Calculated properties

Within ωB97X-D3(BJ), gaseous InCl3(py)⁺ (doublet, cation of: trichloro(pyridine)indium) is found to have a min. In-Cl distance (centre to ligand) of 2.256 Å, a longest centre–ligand distance r_max(In–Cl) of 2.411 Å, a distance between In and N of 2.147 Å, a smallest chlorine–indium–chlorine angle of 67 deg, a largest angle subtended at In by two Cl atoms of 130 deg and a narrowest Cl–In–N angle of 105 deg.